DFT results

We ran r²SCAN+D4 on ordered ZnSe0.5Te0.5 (Cm) and found that its electron effective mass m* is 0.11 m₀.